* Cr$_{2}$CaF$_{12}$ (P-1): r2SCAN+U+rVV10 energy above the convex hull 0.0 meV per atom, volumetric mass density 3.17 g/cc
* NiGeTeO6 (P-31c): r2SCAN+U energy above the convex hull 18 meV per atom, volumetric mass density 6.19 g/cc, E$_{form}$ (SOC) -1.425 eV atom⁻¹